- SrIn2Ga in Amm2: DFT (r2SCAN) (remark: elastically unstable) mass per unit volume 6.03 g cm⁻³
- La12Ni6P in Im-3: DFT (r2SCAN) mass per unit volume 6.57 g cm⁻³
- C6H8MnN8O4 in Pnnm: r²SCAN+rVV10 (remark: elastically unstable) mass per unit volume 1.83 g cm⁻³
- TlFeS2 in C2/m: DFT (r2SCAN) mass per unit volume 5.49 g cm⁻³ [measured: TlFeS2 (raguinite): density 6.33 g/cm³ (from X-ray cell)]
- C4H5N2SCl in Cmcm: r²SCAN+rVV10 (remark: elastically unstable) mass per unit volume 1.51 g cm⁻³
- ordered BaGe0.5Si1.5 in Fmmm: DFT (r2SCAN) mass per unit volume 4.54 g cm⁻³
- Sr2Au4Ge3Bi in P-4m2: DFT (r2SCAN) mass per unit volume 9.96 g cm⁻³
- SrLaMnWO6 in I-4: r²SCAN+U mass per unit volume 7.09 g cm⁻³
- CeIn3 in Pm-3m: DFT (r2SCAN) mass per unit volume 7.77 g cm⁻³
- NaBe2AsH2 in P21/m: DFT (r2SCAN) mass per unit volume 2.38 g cm⁻³
- Co4NiIr4 in I4/mmm: DFT (r2SCAN) mass per unit volume 15.8 g cm⁻³
- LaGa4Al2 in Immm: DFT (r2SCAN) mass per unit volume 5.51 g cm⁻³
- Pt6Al2B in Fm-3m: DFT (r2SCAN) (remark: elastically unstable) mass per unit volume 15.8 g cm⁻³
- Ge4SbTe5 in Immm: r²SCAN+rVV10 (remark: elastically unstable) mass per unit volume 6.46 g cm⁻³
- NiPt2F11 in Ibam: r²SCAN+U+rVV10 mass per unit volume 5.99 g cm⁻³
- Ba3Cu2Al2F16 in P21: DFT (r2SCAN) mass per unit volume 4.82 g cm⁻³
- CaPt4Bi in F-43m: DFT (r2SCAN) mass per unit volume 15.2 g cm⁻³
- CsEr2Cu3Se5 in Cmcm: DFT (r2SCAN) mass per unit volume 6.80 g cm⁻³
- Ag7Te2Se2 in Cm: DFT (r2SCAN) mass per unit volume 7.31 g cm⁻³
- VSiTe3 in P-1: r²SCAN+rVV10 mass per unit volume 5.56 g cm⁻³
- CsFe2F6 in C2/m: r²SCAN+U mass per unit volume 4.12 g cm⁻³
- Ca8MgPd2 in C2/m: DFT (r2SCAN) (remark: elastically unstable) mass per unit volume 2.57 g cm⁻³
- Sr2MoO5 in C2/m: DFT (r2SCAN) (remark: elastically unstable) mass per unit volume 4.24 g cm⁻³
- tetragonal double perovskite Sr2CdWO6 in I4/m: DFT (r2SCAN) mass per unit volume 6.91 g cm⁻³
- FeP2O6 in C2/c: r²SCAN+U mass per unit volume 3.24 g cm⁻³
- Sc2RuPdGa4 in Amm2: DFT (r2SCAN) (remark: elastically unstable) mass per unit volume 7.16 g cm⁻³
- C12H24B2F8Na5NdO21 in R32: r²SCAN+rVV10 mass per unit volume 2.17 g cm⁻³
- orthorhombic langbeinite-type K2Co2(SO4)3: r²SCAN+U mass per unit volume 3.27 g cm⁻³
- Ba3LaAl2O8 in P2/c: DFT (r2SCAN) mass per unit volume 5.19 g cm⁻³
- ordered Cd0.5Zn0.5Se in Pnma: r²SCAN+rVV10 mass per unit volume 5.74 g cm⁻³
- Fe15Ir in Pm-3m: DFT (r2SCAN) mass per unit volume 8.94 g cm⁻³
- CsPH2 in Imm2: r²SCAN+rVV10 (remark: elastically unstable) mass per unit volume 2.68 g cm⁻³